Fe (Im-3m), fully relaxed (110)[001] shear deformation by DFT-PBEsol => cell magnetic moment M_tot (1 atoms, 17.5% shear strain) 2.22 μB, cell magnetic moment M_tot (1 atoms, 21% shear strain) 2.22 μB
Co (P63/mmc), fully relaxed (10-10)[-12-10] shear deformation by DFT-PBEsol => cell magnetic moment M_tot (2 atoms, 0% shear strain) 3.14 μB, cell magnetic moment M_tot (2 atoms, 1.4% shear strain) 3.14 μB, cell magnetic moment M_tot (2 atoms, 3.5% shear strain) 3.15 μB, cell magnetic moment M_tot (2 atoms, 7% shear strain) 3.16 μB, cell magnetic moment M_tot (2 atoms, 10.5% shear strain) 3.18 μB, cell magnetic moment M_tot (2 atoms, 12.2% shear strain) 3.2 μB